UK3Sb3Se8 (#166) was studied in r2SCAN+rVV10, where its DOS-weighted average of E − E_VBM over occupied Sb 5s states equals -8.28 eV, its antimony 5p occupation number per atom equals 2.3, its selenium 4p occupation number per atom equals 4.7 and its DOS-weighted average of E − E_VBM over occupied Se 4p states equals -2.50 eV.
HgYKCl6 (#163) was studied in r2SCAN+rVV10, where its DOS-weighted average of E − E_VBM over occupied Cl 3p states equals -1.34 eV.
HfCu2Ba2Se5 (#12) was studied in r2SCAN+rVV10, where its DOS-weighted average of E − E_VBM over occupied Se 4p states equals -3.28 eV.
Within r2SCAN+rVV10, LuNaRb2I6 (#225) is found to have a DOS-weighted average of E − E_VBM over occupied I 5p states of -1.33 eV.
Al2AuCuTe4 (#82) was studied in r2SCAN+rVV10, where its DOS-weighted average of E − E_VBM over occupied Te 5s states equals -11.85 eV, its tellurium 5p occupation number per atom equals 4.5 and its DOS-weighted average of E − E_VBM over occupied Te 5p states equals -3.34 eV.
Within r2SCAN+rVV10, SnCuLaTeSe2 (#63) is found to have a DOS-weighted average of E − E_VBM over occupied Sn 5s states of -5.93 eV, a tin 5p occupation number per atom of 1.6, a tellurium 5s occupation number per atom of 1.7, a DOS-weighted average of E − E_VBM over occupied Te 5s states of -10.87 eV, a tellurium 5p occupation number per atom of 4.6 and a DOS-weighted average of E − E_VBM over occupied Te 5p states of -2.35 eV.
Bi9In6K11 (#2) was studied in r2SCAN+rVV10, where its DOS-weighted average of E − E_VBM over occupied Bi 6s states equals -10.33 eV, its bismuth 6p occupation number per atom equals 3.9 and its DOS-weighted average of E − E_VBM over occupied Bi 6p states equals -1.52 eV.
GaNaK2As2 (#72) was studied in r2SCAN+rVV10, where its DOS-weighted average of E − E_VBM over occupied As 4s states equals -9.58 eV, its arsenic 4p occupation number per atom equals 4.3 and its DOS-weighted average of E − E_VBM over occupied As 4p states equals -1.38 eV.
Within r2SCAN+rVV10, RbCoNpS3 (P21/m) is found to have a DOS-weighted average of E − E_VBM over occupied Np 5f states of -1.01 eV, a sulfur 3p occupation number per atom of 4.7 and a DOS-weighted average of E − E_VBM over occupied S 3p states of -3.35 eV.
Within r2SCAN+rVV10, ZrSnTe3 (Pnma) is found to have a DOS-weighted average of E − E_VBM over occupied Te 5s states of -11.09 eV, a tellurium 5p occupation number per atom of 4.4 and a DOS-weighted average of E − E_VBM over occupied Te 5p states of -2.54 eV.
Ga5As3S3 (Pmm2) was studied in DFT (r2SCAN), where its DOS-weighted average of E − E_VBM over occupied As 4p states equals -3.07 eV, its sulfur 3p occupation number per atom equals 4.6 and its DOS-weighted average of E − E_VBM over occupied S 3p states equals -3.00 eV.
Ag5AcS4 (#2) was studied in DFT (r2SCAN), where its DOS-weighted average of E − E_VBM over occupied S 3p states equals -3.04 eV.
Cs2SnIBrCl2 (I4mm) was studied in r2SCAN+rVV10, where its DOS-weighted average of E − E_VBM over occupied I 5p states equals -2.17 eV, its bromine 4p occupation number per atom equals 5.6, its DOS-weighted average of E − E_VBM over occupied Br 4p states equals -2.73 eV, its chlorine 3p occupation number per atom equals 5.6 and its DOS-weighted average of E − E_VBM over occupied Cl 3p states equals -3.92 eV.
Rb2SiTe3 (#12) was studied in r2SCAN+rVV10, where its DOS-weighted average of E − E_VBM over occupied Te 5p states equals -1.51 eV.
ZnBeGe2As4 (#82) was studied in DFT (r2SCAN), where its DOS-weighted average of E − E_VBM over occupied As 4s states equals -11.17 eV, its arsenic 4p occupation number per atom equals 3.7 and its DOS-weighted average of E − E_VBM over occupied As 4p states equals -3.18 eV.
Within r2SCAN+rVV10, RbCsGeTeS2 (#12) is found to have a DOS-weighted average of E − E_VBM over occupied S 3p states of -2.10 eV.
Within r2SCAN+rVV10, Pb2Cs2Te2Se (#12) is found to have a DOS-weighted average of E − E_VBM over occupied Te 5s states of -10.78 eV, a tellurium 5p occupation number per atom of 4.6, a DOS-weighted average of E − E_VBM over occupied Te 5p states of -2.13 eV, a selenium 4p occupation number per atom of 4.9 and a DOS-weighted average of E − E_VBM over occupied Se 4p states of -2.12 eV.
KZnScCl6 (P-31c) was studied in r2SCAN+rVV10, where its DOS-weighted average of E − E_VBM over occupied Cl 3p states equals -1.30 eV.
Within DFT (r2SCAN), V2TaAg2S6 (#2) is found to have a DOS-weighted average of E − E_VBM over occupied S 3p states of -3.82 eV.
Sn2BiCsBr8 (#2) was studied in r2SCAN+rVV10, where its DOS-weighted average of E − E_VBM over occupied Sn 5s states equals -5.00 eV, its tin 5p occupation number per atom equals 1.5, its bromine 4p occupation number per atom equals 5.4 and its DOS-weighted average of E − E_VBM over occupied Br 4p states equals -2.02 eV.
BiTeSe (#12) was studied in r2SCAN+rVV10, where its DOS-weighted average of E − E_VBM over occupied Te 5p states equals -2.53 eV, its selenium 4p occupation number per atom equals 4.5 and its DOS-weighted average of E − E_VBM over occupied Se 4p states equals -2.41 eV.
Within r2SCAN+rVV10, AgTl5Br2Cl4 (#38) is found to have a DOS-weighted average of E − E_VBM over occupied Br 4p states of -1.80 eV, a chlorine 3p occupation number per atom of 5.5 and a DOS-weighted average of E − E_VBM over occupied Cl 3p states of -2.62 eV.
Within DFT (r2SCAN), Cu2CeNa2S4 (#12) is found to have a DOS-weighted average of E − E_VBM over occupied S 3p states of -3.16 eV.
Within r2SCAN+rVV10, NbCs2SBr5 (#107) is found to have a DOS-weighted average of E − E_VBM over occupied Br 4p states of -1.70 eV.
In2K2As3 (#14) was studied in r2SCAN+rVV10, where its DOS-weighted average of E − E_VBM over occupied As 4s states equals -9.83 eV, its arsenic 4p occupation number per atom equals 3.9 and its DOS-weighted average of E − E_VBM over occupied As 4p states equals -1.82 eV.
Cs3Ge2I7 (#139) was studied in r2SCAN+rVV10, where its DOS-weighted average of E − E_VBM over occupied I 5p states equals -2.25 eV.
Within r2SCAN+rVV10, CsLiUS3 (Cmcm) is found to have a DOS-weighted average of E − E_VBM over occupied S 3p states of -2.65 eV.
La2Ag2As3 (C2/m) was studied in DFT (r2SCAN), where its DOS-weighted average of E − E_VBM over occupied As 4s states equals -10.67 eV, its arsenic 4p occupation number per atom equals 3.8 and its DOS-weighted average of E − E_VBM over occupied As 4p states equals -2.61 eV.
Within r2SCAN+rVV10, BaSn3S4 (Pm) is found to have a DOS-weighted average of E − E_VBM over occupied S 3p states of -2.97 eV.
Sc2NiBaS4 (#63) was studied in DFT (r2SCAN), where its DOS-weighted average of E − E_VBM over occupied S 3p states equals -4.41 eV.
Within r2SCAN+rVV10, Rb2NbSBr5 (I4mm) is found to have a DOS-weighted average of E − E_VBM over occupied Br 4p states of -1.86 eV.
ThAgRbS3 (#63) was studied in r2SCAN+rVV10, where its DOS-weighted average of E − E_VBM over occupied Th 5f states equals -1.09 eV, its sulfur 3p occupation number per atom equals 4.8 and its DOS-weighted average of E − E_VBM over occupied S 3p states equals -1.78 eV.